C5H4AgF3N2O3S [#15] by r2SCAN+rVV10 → mean atoms-in-molecules (AIM) charge on F -0.67 e
intermetallic NiIn3Sn [#12] by r2SCAN → CIELAB lightness L* 88, color coordinate a* 1, b* value 0.00, C* (CIELAB color) 1
CeAuSb (cerium gold antimonide) [#194] by r2SCAN+rVV10 → interband imaginary permittivity ε″ at 3 eV 15, interband imaginary permittivity ε″ at 5 eV 8.7
Ba3SrGa3 [P63/mmc] by r2SCAN → E_f -0.4 eV atom⁻¹
CeOs4B4 (cerium osmium boride) [#86] by r2SCAN → shortest B–B bond length 1.78 Å, Os–B nearest-neighbor distance 2.12 Å, Ce–B nearest-neighbor distance 2.91 Å
intermetallic LaPtTl [#189] by r2SCAN → R at λ = 450 nm 44 %, R at λ = 550 nm 50 %, R at λ = 633 nm 59 %, R at λ = 650 nm 61 %
LiTl3Mn2Br9 [P-3m1] by r2SCAN+U+rVV10 → E_f -1.1 eV atom⁻¹
intermetallic Zr2TcTl [#123] by r2SCAN → average Bader volume of Zr 15.4 Å^3, average Bader volume of Tc 23.0 Å^3, average Bader volume of Tl 27.3 Å^3
Y5Si3N9 [#64] by r2SCAN → V/N 13 Å3/atom
Tl8HgO4 (thallium mercury oxide) [#12] by r2SCAN+rVV10 → mean atoms-in-molecules (AIM) charge on Tl 0.61 e, mean atoms-in-molecules (AIM) charge on Hg -0.12 e, mean atoms-in-molecules (AIM) charge on O -1.18 e
La5Sn2Si (lanthanum tin silicide) [#55] by r2SCAN → average Bader volume of La 27.9 Å^3, average Bader volume of Sn 44.7 Å^3, average Bader volume of Si 37.9 Å^3
Tm2Ni3B6 (thulium nickel boride) [#65] by r2SCAN → average Bader volume of Tm 12.6 Å^3, average Bader volume of Ni 11.2 Å^3, average Bader volume of B 8.8 Å^3
NdCo2B2 (neodymium cobalt boride) [#139] by r2SCAN → ω_p 4.08 eV, Fermi velocity v_F (rms) 4.69 ×10⁵ m/s, ρ_0λ product 14.4 ×10⁻¹⁶ Ω m², lowest free-carrier plasma energy 3.80 eV, Drude plasma energy (maximum over directions) 4.58 eV, product of resistivity and electron mean free path along the most favourable axis 11.2 ×10⁻¹⁶ Ω m²
Cu3VSe4 [P-43m] by r2SCAN → asymmetry parameter of the electric field gradient at Se 0.00
intermetallic Ti5Ru4Ga [#123] by r2SCAN → Ga-site V_zz -1.60 ×10²¹ V/m², asymmetry parameter of the electric field gradient at Ga 0.00, size of the Ga NMR quadrupolar coupling C_Q 6.63 MHz, highest-frequency Ga NQR line 3.31 MHz
intermetallic Sc3Zr3In2 [#47] by r2SCAN → worst-axis ρ_0λ 47.8 ×10⁻¹⁶ Ω m²
intermetallic Sr3Ru2Sn7 [#65] by r2SCAN → 4d orbital population per Ru atom (occupied states) 7.7, occupied Ru 4d band center relative to the Fermi level -2.04 eV, 5s orbital population per Sn atom (occupied states) 1.5, occupied Sn 5s band center relative to the Fermi level -7.31 eV, 5p orbital population per Sn atom (occupied states) 2.8, occupied Sn 5p band center relative to the Fermi level -2.46 eV
K3CrNp3S8 (potassium chromium neptunium sulfide) [#166] by r2SCAN+rVV10 → E_f -1.7 eV atom⁻¹
Ba7AuBi2O2 (barium gold bismuth oxide) [#139] by r2SCAN+rVV10 → magnetic moment per atom 0.0 μB/atom
ZnMnSiO4 [#63] by r2SCAN+U → avg. spin mag. moment per Mn (own + induced) 5 μB
intermetallic BaMg7Ag5 [#44] by r2SCAN → shortest Ag–Ag bond length 2.81 Å, Mg–Ag nearest-neighbor distance 2.84 Å, shortest Mg–Mg bond length 2.98 Å, Ba–Mg nearest-neighbor distance 3.37 Å
GaAsO4·H2O [#15] by r2SCAN → electron effective mass 0.42 m_e
Tl4Mg3SnF12 [Im-3m] by HSE06 → calculated SOC-corrected band gap 4.07 eV
stannite Cu2ZnSiS4 by r2SCAN shifted to the HSE06 gap → ordinary-ray index of refraction at a wavelength of 589 nm 2.61, real part of the refractive index for E ∥ c at 589 nm 2.69